Simulation summary

Formula  System  Theory  Result
third activated complex formed as water breaks the Si–N bond of Si(NHSiH₃)₂F-NHSiH₃ (a cluster mimicking silicon nitride) with the help of HF in an aqueous medium  3 further explicit waters, etchant at 1 mol/L, associative path; at this point: Si-N breaks  ωB97M-V/SMD//B3LYP-D4  Wiberg bond index of the Si–N bond to the leaving group 0.16; IAO-derived charge of the silicon center 1.84 e; leaving-nitrogen IAO charge -0.99 e
intermediate in the aqueous cleavage of the Si-N bond of Si(OH)3-NHSiH3 (a cluster model of silicon nitride) by HF with H3PO4  3 further explicit waters, etchant at 1 mol/L, its parts already together, associative path; at this point: adduct  ωB97M-V/SMD//B3LYP-D4  Wiberg bond index of the Si–N bond to the leaving group 0.41; IAO-derived charge of the silicon center 1.90 e; leaving-nitrogen IAO charge -0.94 e; Si-F Wiberg bond order (new bond) 0.52
third transition state in the aqueous cleavage of the Si-N bond of Si(OH)3-NHSiH3 (a cluster model of silicon nitride) by acid hydrolysis with H3O⁺  3 further explicit waters, etchant at 1 mol/L, associative path; at this point: Si-N breaks  ωB97M-V/SMD//B3LYP-D4  Wiberg bond index of the Si–N bond to the leaving group 0.23; IAO-derived charge of the silicon center 1.89 e; leaving-nitrogen IAO charge -0.98 e
fourth transition state in the aqueous cleavage of the Si-N bond of Si(NH2)F2-N(SiH3)2 (a cluster model of silicon nitride) by F⁻  3 further explicit waters, etchant at 1 mol/L, associative path; at this point: Si-N breaks and H transfer  ωB97M-V/SMD//B3LYP-D4  Wiberg bond index of the Si–N bond to the leaving group 0.35; IAO-derived charge of the silicon center 1.89 e; leaving-nitrogen IAO charge -1.11 e
second intermediate in the aqueous cleavage of the Si-N bond of Si(OH)3-NHSi(OH)3 (a cluster model of silicon nitride) by water  3 further explicit waters, in pure water, associative path; at this point: adduct  ωB97M-V/SMD//B3LYP-D4  Wiberg bond index of the Si–N bond to the leaving group 0.36; IAO-derived charge of the silicon center 1.86 e; leaving-nitrogen IAO charge -0.97 e
first intermediate in the aqueous cleavage of the Si-N bond of Si(OH)3-NHSiH3 (a cluster model of silicon nitride) by acid hydrolysis with H3O⁺  3 further explicit waters, etchant at 1 mol/L, associative path; at this point: adduct  ωB97M-V/SMD//B3LYP-D4  Wiberg bond index of the Si–N bond to the leaving group 0.44; IAO-derived charge of the silicon center 1.86 e; leaving-nitrogen IAO charge -0.94 e
third transition state for Si–N bond breaking in silicon nitride wet etching by aqueous H₂F₃⁻ (cluster model SiF₃-N(SiH₃)₂)  3 further explicit waters, etchant at 1 mol/L, associative path; at this point: 3 H transfers  ωB97M-V/SMD//B3LYP-D4  Wiberg bond index of the Si–N bond to the leaving group 0.51; IAO-derived charge of the silicon center 1.96 e; leaving-nitrogen IAO charge -1.27 e
first transition state for cleavage of the Si-N bond in the silicon nitride cluster model Si(NHSiH₃)₂F-NHSiH₃ by aqueous H₂F₃⁻  3 further explicit waters, etchant at 1 mol/L, associative path; at this point: Si-F forms and H transfer  ωB97M-V/SMD//B3LYP-D4  Wiberg bond index of the Si–N bond to the leaving group 0.78; IAO-derived charge of the silicon center 1.83 e; leaving-nitrogen IAO charge -1.19 e; Wiberg bond order (WBO) of the forming silicon–fluorine bond 0.10
second intermediate in the aqueous cleavage of the Si-N bond of SiF3-NHSiH3 (a cluster model of silicon nitride) by water (helped by F⁻)  3 further explicit waters, etchant at 1 mol/L, associative path; at this point: adduct  ωB97M-V/SMD//B3LYP-D4  Wiberg bond index of the Si–N bond to the leaving group 0.61; IAO-derived charge of the silicon center 1.94 e; leaving-nitrogen IAO charge -1.17 e; Si-O Wiberg bond order (new bond) 0.38
second activated complex formed as NH₃ breaks the Si–N bond of Si(NH₂)₃–NHSiH₃ (a cluster mimicking silicon nitride) in aqueous medium  3 further explicit waters, etchant at 1 mol/L, associative path; at this point: H transfer  ωB97M-V/SMD//B3LYP-D4  Wiberg bond index of the Si–N bond to the leaving group 0.50; IAO-derived charge of the silicon center 1.67 e; leaving-nitrogen IAO charge -1.02 e
second transition state in the aqueous cleavage of the Si-N bond of Si(NH2)3-NHSiH3 (a cluster model of silicon nitride) by HF with H3PO4  3 further explicit waters, etchant at 1 mol/L, its parts already together, associative path; at this point: H transfer  ωB97M-V/SMD//B3LYP-D4  Wiberg bond index of the Si–N bond to the leaving group 0.85; IAO-derived charge of the silicon center 1.81 e; leaving-nitrogen IAO charge -1.17 e
the sixth intermediate in the aqueous cleavage of the Si-N bond of Si(NH2)2F-NH2 (a cluster model of silicon nitride) by acid hydrolysis with H3O⁺  3 further explicit waters, etchant at 1 mol/L, associative path; at this point: adduct  ωB97M-V/SMD//B3LYP-D4  Wiberg bond index of the Si–N bond to the leaving group 0.46; IAO-derived charge of the silicon center 1.83 e; leaving-nitrogen IAO charge -0.76 e
second intermediate in the aqueous cleavage of the Si-N bond of Si(NH2)(OH)2-NHSiH3 (a cluster model of silicon nitride) by acid hydrolysis with H3O⁺  3 further explicit waters, etchant at 1 mol/L, associative path; at this point: adduct  ωB97M-V/SMD//B3LYP-D4  Wiberg bond index of the Si–N bond to the leaving group 0.71; IAO-derived charge of the silicon center 1.81 e; leaving-nitrogen IAO charge -1.18 e
intermediate (INT) along the aqueous-phase pathway for Si–N bond breaking by the OH⁻ anion in the Si(CH₂SiH₃)(OH)₂-NHSiH₃ cluster model of SiCN  3 further explicit waters, etchant at 1 mol/L, associative path; at this point: adduct  ωB97M-V/SMD//B3LYP-D4  Wiberg bond index of the Si–N bond to the leaving group 0.70; IAO-derived charge of the silicon center 1.72 e; leaving-nitrogen IAO charge -1.16 e
intermediate in the aqueous cleavage of the Si-N bond of Si(NH2)3-NHSiF3 (a cluster model of silicon nitride) by F⁻  3 further explicit waters, etchant at 1 mol/L, associative path; at this point: adduct  ωB97M-V/SMD//B3LYP-D4  Wiberg bond index of the Si–N bond to the leaving group 0.52; IAO-derived charge of the silicon center 1.76 e; leaving-nitrogen IAO charge -1.23 e; Si-F Wiberg bond order (new bond) 0.43
sixth transition state in the aqueous cleavage of the Si-N bond of Si(NH2)2F-N(SiH3)2 (a cluster model of silicon nitride) by water (helped by H3PO4)  3 further explicit waters, etchant at 1 mol/L, associative path; at this point: H transfer  ωB97M-V/SMD//B3LYP-D4  Wiberg bond index of the Si–N bond to the leaving group 0.53; IAO-derived charge of the silicon center 1.79 e; leaving-nitrogen IAO charge -1.22 e
eighth transition state in the aqueous cleavage of the Si-N bond of Si(NH2)3-NHSi(OH)3 (a cluster model of silicon nitride) by HF with H3O⁺  3 further explicit waters, etchant at 1 mol/L, its parts already together, associative path; at this point: Si-N breaks  ωB97M-V/SMD//B3LYP-D4  Wiberg bond index of the Si–N bond to the leaving group 0.11; IAO-derived charge of the silicon center 1.82 e; leaving-nitrogen IAO charge -1.03 e
first transition state in the aqueous cleavage of the Si-N bond of Si(NH2)3-NHSiF3 (a cluster model of silicon nitride) by water  3 further explicit waters, in pure water, associative path; at this point: Si-O forms  ωB97M-V/SMD//B3LYP-D4  Wiberg bond index of the Si–N bond to the leaving group 0.72; IAO-derived charge of the silicon center 1.75 e; leaving-nitrogen IAO charge -1.26 e; Wiberg bond order (WBO) of the forming silicon–oxygen bond 0.14
fourth transition state in the aqueous cleavage of the Si-N bond of Si(NH2)3-NHSi(CH3)3 (a cluster model of SiCN) by water  3 further explicit waters, in pure water, associative path; at this point: Si-N breaks  ωB97M-V/SMD//B3LYP-D4  Wiberg bond index of the Si–N bond to the leaving group 0.17; IAO-derived charge of the silicon center 1.74 e; leaving-nitrogen IAO charge -0.97 e
intermediate in the aqueous cleavage of the Si-N bond of Si(OH)3-NHSiH3 (a cluster model of silicon nitride) by water  3 further explicit waters, in pure water, associative path; at this point: adduct  ωB97M-V/SMD//B3LYP-D4  Wiberg bond index of the Si–N bond to the leaving group 0.35; IAO-derived charge of the silicon center 1.86 e; leaving-nitrogen IAO charge -0.94 e
sixth transition state in the aqueous cleavage of the Si-N bond of Si(NH2)3-NH2 (a cluster model of silicon nitride) by HF with acetic acid  3 further explicit waters, etchant at 1 mol/L, its parts already together, associative path; at this point: Si-N breaks  ωB97M-V/SMD//B3LYP-D4  Wiberg bond index of the Si–N bond to the leaving group 0.10; IAO-derived charge of the silicon center 1.82 e; leaving-nitrogen IAO charge -0.84 e
the fourth transition state in the aqueous cleavage of the Si-N bond of Si(NH2)3-NH2 (a cluster model of silicon nitride) by water (helped by acetic acid)  3 further explicit waters, etchant at 1 mol/L, associative path; at this point: Si-N breaks  ωB97M-V/SMD//B3LYP-D4  Wiberg bond index of the Si–N bond to the leaving group 0.08; IAO-derived charge of the silicon center 1.81 e; leaving-nitrogen IAO charge -0.86 e
first intermediate in the aqueous cleavage of the Si-N bond of Si(NHSiH3)2F-NHSiH3 (a cluster model of silicon nitride) by two HF  3 further explicit waters, etchant at 1 mol/L, its parts already together, associative path; at this point: adduct  ωB97M-V/SMD//B3LYP-D4  Wiberg bond index of the Si–N bond to the leaving group 0.79; IAO-derived charge of the silicon center 1.84 e; leaving-nitrogen IAO charge -1.18 e
fourth intermediate in the aqueous cleavage of the Si-N bond of Si(NH2)3-N(CH3)2 (a cluster model of SiCN) by water (helped by H3PO4)  3 further explicit waters, etchant at 1 mol/L, associative path; at this point: adduct  ωB97M-V/SMD//B3LYP-D4  Wiberg bond index of the Si–N bond to the leaving group 0.47; IAO-derived charge of the silicon center 1.74 e; leaving-nitrogen IAO charge -0.48 e; Si-O Wiberg bond order (new bond) 0.79